Simulation summary

Calculations on a substitutional gallium impurity at the tin site (site 3 of 4) in trigonal TaSn4S7Se3 [No. 156] (1 in every 12 substituted) with PET-MAD-S 1.6 (machine-learned potential) (remark: doubtful: it includes the strain energy of another functional's geometry) yield a substitutional energy of 0.4 eV.